Formula & Symmetry & System & Method & Remark & Result & experimental value \\
\hline
BN (boron nitride) & P-6m2 & - & GLLB-SC & - & CBM effective mass 0.82 mₑ & - \\
SnGe3Se4 & Pm & - & GGA-PBE & - & harmonic mean of the directional hole effective masses 0.361 mₑ & - \\
Ga4Te2SeS & P3m1 & - & LDA & - & formation enthalpy -0.4 eV atom⁻¹ & - \\
MoVS4 & P-6m2 & +2% uniaxial strain along [1-100] & rev-vdW-DF2 & - & average Poisson strain -0.385 % & - \\
ZrO2 & P42/nmc & -2.4% biaxial strain in the (001) plane & GGA-PBE & - & strain energy per atom 23.17 meV per atom; average in-plane stress (tensile positive) -13.71 GPa & - \\
Mg2Cu & Fddd & uniaxial strain ε = -1% along [010] & r²SCAN & - & longest Mg bond length in the first coordination shell 3.390 Å; average Poisson strain 0.252 % & - \\
HfZr4C2N3 & Cm & (001)-plane biaxial strain: -0.8% & GGA-PBE & - & longest C bond length in the first coordination shell 2.326 Å; lattice strain perpendicular to the (001) planes 0.422 % & - \\
YPtGa3 & I-4m2 & - & GGA-PBEsol & - & D(E) averaged from about 0.2 eV below to about 0.2 eV above E_F 0.425 states/eV per atom & - \\
In2Ga2AlSb5 & R3m & (0001)-plane biaxial strain: +1.5% & r²SCAN & - & mean atomic volume 32 A^3/atom & - \\
WMoGeSi3 & Amm2 & - & GGA-PBEsol & - & mean atomic volume 14 A^3/atom & - \\
SiGeO4 & Cmmm & - & GGA-PBE & doubtful: it includes the strain energy of another functional's geometry & formation enthalpy -2.0 eV atom⁻¹ & - \\
BaSb2O6 (barium antimonate) & P-31m & - & GGA-PBE & - & calculated VBM–CBM gap 2.9 eV & - \\
Cs2PbCl3I3 & R3m & - & SevenNet-l3i5+D3(BJ) (machine-learned potential) & - & formation enthalpy -1.3 eV atom⁻¹ & - \\
TiTaGe2 & Amm2 & - & GGA-PBEsol & - & D(E_F) 0.440 states/eV per atom; mean Fermi velocity ⟨v_F⟩ 6.310 10⁵ m/s; G_H 47.68 GPa; E_VRH 129.9 GPa; VRH Poisson's ratio 0.362; polycrystalline longitudinal elastic wave velocity v_l 4.782 km/s & - \\
Ba2CaHf3O9 & Amm2 & uniaxial strain ε = -1.2% along [100] & GGA-PBE & - & harmonic mean of the directional hole effective masses 1.335 mₑ; strain energy per atom 1.980 meV per atom; uniaxial normal stress (compression negative) -3.508 GPa & - \\
theta-aluminium oxide & - & (001)-plane biaxial strain: +0.8% & LDA & - & calculated VBM–CBM gap 4.5 eV & unstrained Al2O3 (θ, C2/m): band gap 7.4 eV \\